Computed values

O_i in a supercell of m-ZrO2(010) between TiN(001) electrode slabs, 2.1 Å from the outermost electrode layer at interface 2, areal density 9.2×10¹³ cm⁻² by GGA-PBEsol (remark: one site in one model; the defect moves or rebonds away from this site; includes a wider rearrangement of the stack; the oxide holds a little charge at the Fermi level; only its sign was checked against measurements) → shift in electron barrier height (positive if the EWF increases) 0.11 eV
F on O's site in a stack of amorphous SiO2 between TiN(001) electrodes with 1.7 more O per nm², 2.0 Å from the electrode's outer plane at interface 1, at a site bonded to 2 Si + 1 Ti, 8.6×10¹³ per cm² by GGA-PBEsol (remark: one site in one model; only its sign was checked against measurements) → shift in electron barrier height (positive if the EWF increases) 0.13 eV
H_O in orthorhombic Hf0.5Zr0.5O2 between TiN(111) electrodes with 5.6 extra O per nm², interface 2, 1.2 Å from the electrode's outermost plane, site bonded to 3 Ti and 1 Zr, 6.3×10¹³ /cm² by LAK (remark: one site in one model; another form of the defect shifts it differently; the oxide holds a little charge at the Fermi level; only its sign was checked against measurements) → shift in electron barrier height (positive if the EWF increases) -0.03 eV
substitutional O_N in the a-HfO2-based stack between TaN(001) electrodes, O excess 4.8 nm⁻², interface 1, 0.9 Å from the electrode's outermost plane, site bonded to 1 Hf and 5 Ta, 8.0×10¹³ /cm² by r2SCAN meta-GGA (remark: one site in one model; only its sign was checked against measurements) → shift in electron barrier height (positive if the EWF increases) -0.02 eV
extra F atom at an interstitial site in an amorphous HfO2 stack between TiN(001) electrodes, O-enriched by 5.2 per nm², 2.5 Å from the outermost electrode layer at interface 1, areal density 8.6×10¹³ cm⁻² by LAK (remark: one site in one model; includes a wider rearrangement of the stack; only its sign was checked against measurements) → shift in electron barrier height (positive if the EWF increases) 0.03 eV
Ti on Si's site in a stack of amorphous SiO2 between Ru(0001) electrodes with 1.1 more O per nm², 2.6 Å from the electrode's outer plane at interface 1, at a site bonded to 4 O, 10.5×10¹³ per cm² by HSE06 hybrid DFT (remark: one site in one model; another form of the defect shifts it differently; run without spin; only its sign was checked against measurements) → shift in electron barrier height (positive if the EWF increases) 0.24 eV
interstitial N in a stack of amorphous HfO2 between Pt(111) electrodes, 0.9 Å from the electrode's outer plane at interface 1, 9.9×10¹³ per cm² by LAK (remark: one site in one model; run without spin; only its sign was checked against measurements) → shift in electron barrier height (positive if the EWF increases) -0.01 eV
H on O's site in a stack of amorphous Al2O3 between TiN(001) electrodes, 1.9 Å from the electrode's outer plane at interface 1, at a site bonded to 3 Al + 1 Ti, 8.6×10¹³ per cm² by r2SCAN meta-GGA (remark: one site in one model; includes another atom's leaving its site; includes a wider rearrangement of the stack; another form of the defect shifts it differently; only its sign was checked against measurements) → shift in electron barrier height (positive if the EWF increases) 0.17 eV